Calculated properties

Task: estimate the MACE-MPA-0 (machine-learned potential) result for HfTa2NbC4 (hafnium tantalum niobium carbide) in #160.
Answer: lowest zone-centre optic mode frequency (negative when imaginary) 87.81 cm^-1

Task: estimate the MACE-MPA-0 (machine-learned potential) result for intermetallic NiAuAl in #119.
Answer: lowest zone-centre optic mode frequency (negative when imaginary) 144.2 cm^-1

Task: estimate the rev-vdW-DF2 result for 1T-SnSe2 in P-3m1 (-1.5% biaxial strain in the (0001) plane).
Answer: lowest zone-centre optic mode frequency (negative when imaginary) 118.6 cm^-1

Task: estimate the GFN1-xTB (tight binding) result for GeSi5 in #44 (pressurized to 8 GPa).
Answer: lowest zone-centre optic mode frequency (negative when imaginary) 83.60 cm^-1

Task: estimate the PET-MAD-S 1.6 (machine-learned potential) result for intermetallic RuPdZnPb in #99 (+1.6% isotropic strain within the (001) plane).
Answer: lowest zone-centre optic mode frequency (negative when imaginary) 73.51 cm^-1

Q: What does MACE-MPA-0 (machine-learned potential) give for intermetallic Pd3Cu3Sn2 in #25?
A: The lowest zone-centre optic mode frequency (negative when imaginary) is 72.53 cm^-1.

Q: What does PW91 give for a freestanding sheet of MoTe2 (molybdenum ditelluride)?
A: The lowest zone-centre optic mode frequency (negative when imaginary) is 113.8 cm^-1.

Task: estimate the PET-OMat-S+D3(BJ) (machine-learned potential) result for MgSnN2 in R-3m.
Answer: lowest zone-centre optic mode frequency (negative when imaginary) 198.5 cm^-1

Task: estimate the DFT-PBEsol result for KCdI3 (potassium cadmium iodide) in #221 (pressurized to 8 GPa).
Answer: lowest zone-centre optic mode frequency (negative when imaginary) -35.11 cm^-1

Task: estimate the PET-MAD-S 1.6 (machine-learned potential) result for GeHf5N8 in #6.
Answer: lowest zone-centre optic mode frequency (negative when imaginary) 57.21 cm^-1

Task: estimate the SevenNet-l3i5 (machine-learned potential) result for NaCuRe2O8 in I-4.
Answer: lowest zone-centre optic mode frequency (negative when imaginary) 28.95 cm^-1

Task: estimate the DFT-PBE result for wurtzite zinc sulphide in #186 (-1% isotropic strain within the (0001) plane).
Answer: lowest zone-centre optic mode frequency (negative when imaginary) 68.64 cm^-1 and mean clamped-ion dielectric constant 5.847
As measured, unstrained ZnS (zincblende, F-43m) has an electronic permittivity of 5.

Q: What does DFT-PBE give for ordered In0.5Al0.5Sb in #160 (-3% axial strain in the [0001] direction)?
A: The lowest zone-centre optic mode frequency (negative when imaginary) is 38.09 cm^-1.

Q: What does PET-OMat-S (machine-learned potential) give for In4NPAs2 in R3m?
A: The lowest zone-centre optic mode frequency (negative when imaginary) is 36.03 cm^-1.

Q: What does r²SCAN+D3(BJ)-ATM give for ZrSn3S8 in R-3m?
A: The lowest zone-centre optic mode frequency (negative when imaginary) is 28.29 cm^-1.

Task: estimate the rev-vdW-DF2 result for HfTe2 (hafnium ditelluride) in #164.
Answer: lowest zone-centre optic mode frequency (negative when imaginary) 95.12 cm^-1

Q: What does PET-OMAD-S+D3(BJ) (machine-learned potential) give for ordered AlSe0.5S0.5 in #187 (under biaxial strain of -2.25% in the (0001) plane, other dimensions fixed)?
A: The lowest zone-centre optic mode frequency (negative when imaginary) is 34.05 cm^-1.

Task: estimate the PET-OMat-S (machine-learned potential) result for In3PAs2 in #119.
Answer: lowest zone-centre optic mode frequency (negative when imaginary) 51.30 cm^-1

Q: What does rev-vdW-DF2 give for TaW in Cmmm (-1.2% biaxial strain in the (001) plane)?
A: The lowest zone-centre optic mode frequency (negative when imaginary) is 132.8 cm^-1.

Q: What does EAM (force field) give for intermetallic CoCuAl2 in #160 (remark: doubtful: it relaxed to a cell whose proportions differ from the given one's by over 8%)?
A: The lowest zone-centre optic mode frequency (negative when imaginary) is 89.15 cm^-1.

Q: What does DFT-r2SCAN give for TaWSi4 (tantalum tungsten silicide) in #65 (-2.25% axial strain in the [001] direction)?
A: The lowest zone-centre optic mode frequency (negative when imaginary) is 151.3 cm^-1.

Q: What does PET-MAD-S 1.6 (machine-learned potential) give for HfSeN2S in #119?
A: The lowest zone-centre optic mode frequency (negative when imaginary) is -82.06 cm^-1.

Task: estimate the DFT-PBE result for ferroelectric orthorhombic zirconium dioxide.
Answer: lowest zone-centre optic mode frequency (negative when imaginary) 116.4 cm^-1, mean clamped-ion dielectric constant 5.456 and zero-frequency electronic refractive index (directional average) 2.336
As measured, ZrO2 (phase not stated) has an electronic permittivity of 4.8 (refractive index squared) and a refractive index of 2.1585 (single crystal, at 589.3 nm).

Q: What does MACE-MPA-0 (machine-learned potential) give for intermetallic NbTaRuCo5 in #25?
A: The lowest zone-centre optic mode frequency (negative when imaginary) is 104.8 cm^-1.

Task: estimate the PET-OMat-S (machine-learned potential) result for a freestanding sheet of ScInSTe2 (-2% in-plane biaxial strain).
Answer: lowest zone-centre optic mode frequency (negative when imaginary) 26.51 cm^-1

Task: estimate the PET-MAD-S 1.6 (machine-learned potential) result for TaSi2CGe2 in #156.
Answer: lowest zone-centre optic mode frequency (negative when imaginary) 66.08 cm^-1

Q: What does rVV10 give for GeZrN2 in #166?
A: The lowest zone-centre optic mode frequency (negative when imaginary) is -153.7 cm^-1.

Q: What does PET-OMat-S (machine-learned potential) give for cubic indium arsenide in #216 (+2% isotropic strain within the (001) plane)?
A: The lowest zone-centre optic mode frequency (negative when imaginary) is 192.3 cm^-1.

Q: What does DFT-PBE give for C15 LaNi2 in Fd-3m?
A: The lowest zone-centre optic mode frequency (negative when imaginary) is 97.20 cm^-1.

Q: What does DFT-PBEsol give for Sr2ZrTiO6 in Fm-3m (on the lattice of Ba2ZrTiO6)?
A: The lowest zone-centre optic mode frequency (negative when imaginary) is -121.3 cm^-1, the mean clamped-ion dielectric constant is 5.401, the zero-frequency electronic refractive index (directional average) is 2.324 and the birefringence (ne − no) is 0.000.

Task: estimate the DFT (LDA) result for a freestanding sheet of BiSbSe2Te.
Answer: lowest zone-centre optic mode frequency (negative when imaginary) 48.92 cm^-1

Q: What does DFT-PBEsol give for Lu2CH2 in #119?
A: The lowest zone-centre optic mode frequency (negative when imaginary) is 85.37 cm^-1.